First-principles data

When K2PdBi2 (Cmcm) is calculated with r²SCAN+rVV10, the splitting of the top two valence bands is 0.00 eV.
When Na3Tm2ScTe6 (C2/m) is calculated with r²SCAN+rVV10, the splitting of the top two valence bands is 0.00 eV.